Within rev-vdW-DF2, the Si-terminated MoSi2(10-11) slab (hexagonal bulk structure) with MoBr4 adsorbed (remark: the surface itself rearranges) is found to have a shortest interfacial Mo–Si bond, adsorbate Mo to surface Si of 2.40 Å, a minimum Mo-Mo bond length between adsorbate and surface of 3.20 Å, a shortest interfacial Br–Mo bond, adsorbate Br to surface Mo of 2.62 Å, a shortest interfacial Br–Si bond, adsorbate Br to surface Si of 2.41 Å and a longest Mo-Br bond length in the adsorbate of 2.98 Å.

Within rev-vdW-DF2, MoO2F* on Si-precovered Mo(110), 16.9 Si nm⁻² (supercell area of 1.12 nm²) (remark: the surface itself rearranges; the layer rearranges into a higher form than its reference, and a lower one may exist; an adsorbed state may be short-lived) is found to have a shortest interfacial Mo–Si bond, adsorbate Mo to surface Si of 2.36 Å, a shortest interfacial O–Si bond, adsorbate O to surface Si of 1.72 Å, an intra-adsorbate Mo–F bond length of 1.89 Å and a longest Mo-O bond length in the adsorbate of 2.32 Å.

MoOCl2 surface species on a Mo3Si(110) slab with silicon termination was studied in rev-vdW-DF2 (remark: some starts fell apart, so it may be short-lived), where its shortest interfacial Mo–Si bond, adsorbate Mo to surface Si equals 2.43 Å, its minimum Mo-Mo bond length between adsorbate and surface equals 2.79 Å, its shortest interfacial Cl–Mo bond, adsorbate Cl to surface Mo equals 2.53 Å, its shortest interfacial O–Si bond, adsorbate O to surface Si equals 1.73 Å, its shortest interfacial O–Mo bond, adsorbate O to surface Mo equals 2.13 Å and its longest Mo-Cl bond length in the adsorbate equals 2.60 Å.

Within rev-vdW-DF2, Mo(cyclo[CCHCHCHCH])Cp adsorbed on Si-terminated Mo5Si3(110) is found to have a shortest interfacial Mo–Si bond, adsorbate Mo to surface Si of 2.56 Å, a minimum Mo-Mo bond length between adsorbate and surface of 3.27 Å, a shortest interfacial C–Mo bond, adsorbate C to surface Mo of 2.25 Å, a longest Mo-C bond length in the adsorbate of 2.43 Å and a longest intra-adsorbate C-C bond length of 1.47 Å.